Calculated properties

hexagonal Zr₃GaC₂ [P6₃/mmc]
functional: r2SCAN meta-GGA
occupied C 2p band centre relative to E_F: -2.94 eV

triclinic Rb₂TlCu₂Cl₆ [P1̄]
functional: r2SCAN+U+rVV10
occupied Cu 3d band centre relative to E_F: -1.96 eV
number of 3p electrons per chlorine atom in filled states: 5.6
occupied Cl 3p band centre relative to E_F: -3.07 eV